Simulation summary

RPBE ΔSCF on r2SCAN+rVV10 geometries run on (0001) face of ruthenium with 25% of its hcp hollows filled by oxygen in a 2×2 superstructure, C atom (bonded to 3 H and O) of intact adsorbed MeOH, coverage 0.99 per nm² finished: C 1s core-level binding energy (CLBE, Fermi-level reference, aligned to one measured peak) = 286.31 eV
RPBE//rev-vdW-DF2 run on reaction MoH2Cp2* → MoHCp2* + H* on Mo(110) precovered with 11.4 NH per nm², 1.75 nm² cell finished: transition-state energy relative to the gas-phase reactant = 3.15 eV
r2SCAN + T-matrix and Boltzmann transport run on rutile SnO2 [P42/mnm], N on O's site, charge -1, no free-carrier scattering, 1e20 defects/cm³ (remark: this method missed its lab check on dopants that give free carriers; the defect's scattering is probably a little low) finished: average inverse phonon lifetime due to defects at 1.5 THz = 0.071 ns⁻¹, average inverse phonon lifetime due to defects at 2 THz = 0.27 ns⁻¹, average inverse phonon lifetime due to defects at 3 THz = 6.2 ns⁻¹, average inverse phonon lifetime due to defects at 4 THz = 15 ns⁻¹, average inverse phonon lifetime due to defects at 6 THz = 21 ns⁻¹, average inverse phonon lifetime due to defects at 8 THz = 28 ns⁻¹
DD-r2SCAN run on low quartz (silicon dioxide), interstitial H, net spin 0 μB at charge +1 and 1 μB at charge 0 (remark: one charge is never the lowest (negative U)) finished: ΔQ in the one-dimensional configuration coordinate diagram (+1/0) = 4.27 amu^½ Å, ΔR_max between charge states +1 and 0 = 1.56 Å
harmonic transition-state theory on rev-vdW-DF2 run on Ti(CH3)Cl(a) → Ti(CH3)(a) + Cl(a) on TiN(100)-N/Ti (remark: this method missed its lab check on barriers) finished: log10 k_fwd (s⁻¹) at 200 °C = -3.7, log10 k_fwd (s⁻¹) at 300 °C = -0.8, log10 k_fwd (s⁻¹) at 400 °C = 1.2, base-10 logarithm of the per-site reverse rate constant in s⁻¹ at 300 °C and unit coverages = 12.4
ωB97M(2)//PBE0-D3(BJ) run on the gas-phase reaction Al(C2H5)2(CH3O) → Al(C2H5)(CH3O)(CH2) + CH3 (remark: not checked against measurements) finished: molar enthalpy of reaction at 298 K = 349.4 kJ mol⁻¹
r2SCAN+rVV10 run on rutile TiO2 with 1 Zr for Ti in 8 formula units, (110) film at -2% biaxial strain, space group Imm2 (remark: not checked against measurements; for one orientation of the dopants) finished: effective coordination number (ECN) of zirconium = 5.9, largest deviation of Zr from its ideal lattice site = 0.15 Å, largest deviation of O from its ideal lattice site = 0.18 Å
RPBE//rev-vdW-DF2 run on SiI2 on the Ru/Si-terminated CsCl-type RuSi(110) surface (remark: the same calculation in rev-vdW-DF2 missed its lab check; some starts fell apart, so it may be short-lived) finished: adsorption energy E_ads (negative = bound) = -1.45 eV, formation energy relative to HI(g), SiH4(g) and H2(g) = -1.48 eV
rev-vdW-DF2 run on CH2F2 adsorbed on bare W(110), coverage 0.88 per nm², intact (remark: the same calculation in r2SCAN+rVV10 missed its lab check) finished: adsorption energy (negative if bound) = -0.22 eV
DFT-r2SCAN run on InGaZnO4 (amorphous), O atom (bonded to 1 Ga and 3 Zn; 2.66 Å from the defect) at an O vacancy (charge 0; the missing O was bonded to 2 In and 1 Zn; nearest metals Zn at 1.7 Å, In at 1.8 Å, In at 2.2 Å, Zn at 2.7 Å and Zn at 3.1 Å) (remark: such values missed their lab check; a learned potential made the glass) finished: ¹⁷O C_Q = 1.82 MHz, electric field gradient asymmetry parameter = 0.82
RPBE//r2SCAN+rVV10 run on clean AlN (10-10) facet, reaction Mg (adatom) + Al (top layer) → Mg (top layer) + Al (adatom) (an adatom's exchange into the top layer), 1.23 nm² cell (remark: not checked against measurements) finished: energy barrier measured from an intermediate = 1.55 eV, reverse activation barrier Ea(rev) = 1.14 eV
CCSD(T)//ωB97X-D3(BJ) run on electron-induced loss of a singly charged iodine cation from gas-phase OsI3 leaving neutral OsI2 and 2 free electrons (remark: not checked against measurements; includes a large, rough spin-orbit shift) finished: thermochemical reaction threshold ΔE(0 K) = 12.29 eV
r2SCAN+rVV10 run on clean Pt(111), reaction RuCpEt(CO)2 → C9H9O2Ru* + H* (by C-H scission; RuCpEt(CO)2 = dicarbonyl(cyclopentadienyl)(ethyl)ruthenium), 1.07 nm² cell (remark: this method missed its lab check on barriers; its electronic state is in doubt) finished: reaction barrier from the adsorbed state = 0.62 eV, transition-state energy relative to the separated reactants = -2.08 eV
r2SCAN+rVV10 + harmonic transition-state theory on rescaled rev-vdW-DF2 geometries and vibrations run on inward diffusive transport of O at the mixed Al–Sc termination of Al3Sc(111), 1.1 O atoms/nm², from its most stable site on the surface to that up to 2.15 Å deep (remark: not checked against measurements) finished: decimal logarithm of the rate constant k in reciprocal seconds at 200 °C = -4.7, decimal logarithm of the rate constant k in reciprocal seconds at 300 °C = -1.6, decimal logarithm of the rate constant k in reciprocal seconds at 400 °C = 0.6
r2SCAN+rVV10 run on bare C54-TiSi2(001), surface Si atom (bonded to Si and 4 Ti, and to Si of the adsorbate; level with the adsorbate-free surface's top heavy atom; one of 2 alike) beside reacted SiH2Cl2 (split into SiH2 (on Si and Ti) and 2 × Cl (on Ti)), coverage 0.64 per nm² (remark: the thin slab distorts; the surface is metastable, as it has a lower form; other products may be lower) finished: silicon–silicon bond length = 2.58 Å, shortest Si–Ti bond = 2.60 Å, longest Si–Ti bond length = 2.83 Å, Si–Si bond length to the adsorbate = 2.31 Å
transition-state theory on rev-vdW-DF2//r2SCAN+rVV10 run on amorphous HfO2 with 6.7 OH per nm², reaction O-H* + Ru(tmm)(CO)3 → O-Ru(CO)3(tmm·H)* (Ru(tmm)(CO)3 = tricarbonyl(trimethylenemethane)ruthenium) at a full inhibitor layer of aniline (bound by aniline + OH* → C6H6N* + H2O; 4.2 per nm²), 1.19 nm² cell, gas at 10 Pa (remark: not checked against measurements; from a constrained structure, not a true saddle; one patch of a glass that a learned potential made; the final products' energy is unknown; with estimated vibrations) finished: log10(net TOF / s⁻¹) at 150 °C, without competing reactions = -52.9, log10(net TOF / s⁻¹) at 250 °C, without competing reactions = -43.1, log10(net TOF / s⁻¹) at 350 °C, without competing reactions = -36.5
rev-vdW-DF2 run on solid Ga2(C7H10NO)2(Me)4 (C7H10NO has SMILES [O-]N=C1CC2CCC1C2), molecular crystal, space group C2/c, 2 formula units per primitive cell finished: minimum intermolecular Ga–C distance = 4.19 Å
B3LYP-D4/C-PCM run on third transition state in the aqueous oxidation of the Ga-P bond of Ga(OH)2(H2O)-PH2 (a cluster model of GaP) by HO2⁻, 3 further explicit waters, etchant at 1 mol/L, multistep oxidation; at this point: Ga-O forms, Ga-P breaks and 2 H transfers finished: Ga–P distance to the leaving group = 2.588 Å, modulus of the imaginary frequency ωi = 523 cm^-1, bond-forming Ga–O distance = 1.986 Å, angle between the incoming and leaving groups at the reaction center = 85 deg
r2SCAN-D4//ωB97X-D3(BJ) run on the gas-phase dissociative ionization e⁻ + SiMe2(NH2) → SiMe2⁺ + NH2 + 2 e⁻ (remark: not checked against measurements) finished: thermochemical reaction threshold ΔE(0 K) = 11.07 eV
DFT-r2SCAN run on Rh2Si [Pnma, No. 62], Si_Rh–V_Rh defect complex (remark: this method missed its lab check on diffusion in compounds) finished: Em (∥ a) = 1.40 eV, sum of defect formation energy and migration barrier along a, stoichiometric crystal at 300 °C = 5.22 eV, Em (∥ a) from the lowest metastable minimum on the path = 1.32 eV, migration energy along the b axis = 1.08 eV, activation energy Q for diffusion ∥ b, defect formation energy plus migration barrier, stoichiometric compound at 300 °C = 4.90 eV, Em (∥ b) from the lowest metastable minimum on the path = 1.00 eV
DFT (LDA) run on Y,Ce-codoped polar orthorhombic (Pca2_1) Hf0.5Zr0.5O2 with Y on 6.25% and Ce on 3.12% of the cation sites and compensating vacancies on 1.56% of the O sites, stress-free, one quasi-random Zr15Hf14Y2CeO63 cell finished: ⟨ε^S⟩, static relative permittivity = 23.8, long-axis (a) static dielectric constant, strain-clamped = 20.7, ε22(0), electronic plus ionic, at fixed strain = 25.1, static k value along the polar c axis at fixed strain = 25.6
harmonic transition-state theory on rev-vdW-DF2 run on reaction AlH3(N(CH3)3)* → AlH3* + N(CH3)3* on Al-terminated θ-CuAl2(001) precovered with 2.2 acac per nm², 1.83 nm² cell, acac: acetylacetonate (remark: this method missed its lab check on clean surfaces' barriers; the layer has a lower arrangement that the search missed; the surface itself rearranges; the layer rearranges into a higher form than its reference, and a lower one may exist; only an estimate, as no saddle converged; may be too fast, as any rise to the separated fragments isn't counted) finished: log₁₀ of the reaction probability per gas-surface collision at 300 °C, without blocking by the layer = -1.2
ωB97M-V//ωB97X-D3(BJ) run on gaseous HSCH (remark: not checked against measurements) finished: adiabatic ionization energy = 8.66 eV
DFT-PBEsol run on 180° domain wall on the (21-30) plane in wurtzite CuI, an IDB* with a kink every 2½ cells, whose step moves those kinks (remark: not checked against measurements) finished: ΔP (across the wall) = 53.7 μC/cm2
DFT-HSE06 run on BaCu [P63/mmc, No. 194], r2SCAN structure (remark: without dispersion, so weakly bound layers or chains may lie too far apart) finished: ⟨vF⟩ = 5.84 ×10⁵ m/s
a collision-limit estimate on ωB97M(2)//PBE0-D3(BJ) run on gas-phase reaction PbI2 → PbI + I (remark: not checked against measurements; spin-orbit coupling is treated only roughly) finished: maximum possible log10 k∞ at 200 °C, k∞ in s⁻¹ = -8.3, maximum possible log10 k∞ at 300 °C, k∞ in s⁻¹ = -4.1, maximum possible log10 k∞ at 400 °C, k∞ in s⁻¹ = -1.2
transition-state theory on rev-vdW-DF2//r2SCAN+rVV10 (no better than guessing on published processes) run on uncovered TiN(100) compared with amorphous SiO2 having an OH density of 4.1 nm⁻², initial uptake of MoOCl4 after the inhibitor butanethiol (100 Pa; a full layer wherever it stays), precursor at 10 Pa (remark: this method missed its lab check on sticking probabilities; first steps on ideal surfaces, not a film's selectivity; one patch of a glass that a learned potential made; the limits are for a further step that takes 1 s or no time; the slab has a lower form; this approach missed its lab check on selectivity; uptake on TiN(100) is rough) finished: lower bound on log10 of the TiN(100):SiO2 uptake-rate ratio at 250 °C = -22.4, lower bound on log10 of the TiN(100):SiO2 uptake-rate ratio at 400 °C = -20.3, lower bound on log10 of the TiN(100):SiO2 uptake-rate ratio at 550 °C = -19.1, upper bound on log10(r_TiN(100)/r_SiO2) at 250 °C = -16.8, upper bound on log10(r_TiN(100)/r_SiO2) at 400 °C = -13.3, upper bound on log10(r_TiN(100)/r_SiO2) at 550 °C = -11.0
LAK on r2SCAN geometries run on amorphous oxide with a metal composition of In:Ga:Zn = 1:1:4, Ga atom (bonded to 4 O; to 5 O without the defect; 1.98 Å from the defect) at an O vacancy (charge +2; the missing O was bonded to 1 In, 1 Ga and 2 Zn; nearest metals Ga at 2.0 Å, Zn at 2.1 Å, Zn at 2.6 Å, In at 2.7 Å and Zn at 3.2 Å) (remark: such values missed their lab check; a learned potential made the glass; includes a lasting rearrangement of the glass) finished: gallium-71 quadrupolar coupling C_Q = 18.8 MHz
r2SCAN+rVV10 run on antipolar orthorhombic (Pbca) HfO2 with Co on 3.12% of the cation sites and compensating vacancies on 1.56% of the O sites, stress-free, one quasi-random Hf31CoO63 cell (remark: not checked against measurements) finished: min(apc, bpc, cpc) = 4.988 Å, intermediate-length cell edge in the pseudocubic setting = 5.057 Å, longest edge of the pseudocubic cell = 5.213 Å
transition-state theory on r2SCAN+rVV10 run on Si(100)-(2×1):F with one F per dimer atom, etch step (*Si)2(*SiF)SiF + HF(g) → (*Si)2SiF2 + *SiHF (HF breaking the Si-Si dimer bond; biaxially strained by -2%), 1.14 nm² cell (remark: this method missed its lab check on barriers) finished: log10(r/s⁻¹) for barrier crossing per vacant site from the gas at 1 Torr and 25 °C = -15.9, log10(r/s⁻¹) for barrier crossing per vacant site from the gas at 1 Torr and 250 °C = -7.9, log10(r/s⁻¹) for barrier crossing per vacant site from the gas at 1 Torr and 600 °C = -3.5, log10 of the forward rate constant (s⁻¹) at 25 °C, starting from the adsorbed reactant = -12.8, log10 of the forward rate constant (s⁻¹) at 250 °C, starting from the adsorbed reactant = -2.0, log10 of the forward rate constant (s⁻¹) at 600 °C, starting from the adsorbed reactant = 3.7
DFT-r2SCAN run on In2O3 (amorphous), In atom (bonded to 6 O; 2.84 Å from the defect) at interstitial H (charge -1; as a hydroxyl; nearest metals In at 2.6 Å, In at 2.7 Å, In at 2.8 Å, In at 2.8 Å and In at 3.1 Å) (remark: not checked against measurements; a learned potential made the glass; it may ionize in a larger cell; metals trap two of the electrons, and in HSE06 such forms are almost never as stable as charge +1; includes a lasting rearrangement of the glass; without the cell's charged background, about 0.2 eV higher per unit of positive charge; with the core hole its sign may differ) finished: initial-state indium 1s core-electron binding energy minus its mean value in the film without defects = 0.28 eV, In 1s binding energy shift in the initial-state approximation, relative to the same atom without the defect = 0.18 eV
r2SCAN+rVV10 run on CF2/GaN(10-10) adsorption system with a bare substrate, coverage 1.01 per nm², intact (remark: a bond of the surface opens) finished: E_def(surface) = 2.04 eV, deformation energy of the adsorbate = 0.18 eV, interaction term of the adsorption energy, with adsorbate and surface in their deformed geometries = -4.91 eV, nonlocal vdW term of the adsorption energy = -0.19 eV, ΔE_ZPE on adsorption = 0.11 eV, highest adsorbate harmonic frequency = 1159 cm^-1